First-principles data

- C1 Cr2 Pd2 (space group No. 166): r²SCAN dNN(Cr–C) 1.99 Å, dNN(Cr–Pd) 2.66 Å
- TiPd2Au6 (space group C2/m): r²SCAN dNN(Ti–Pd) 2.77 Å, dNN(Pd–Au) 2.79 Å, dNN(Ti–Au) 2.79 Å, distance between nearest gold atoms 2.82 Å
- PBr3 (space group Pnma): r²SCAN+rVV10 dNN(P–Br) 2.24 Å
- Fe1 Ga12 Mn1 (space group No. 6): r²SCAN dNN(Fe–Ga) 2.43 Å, dNN(Mn–Ga) 2.45 Å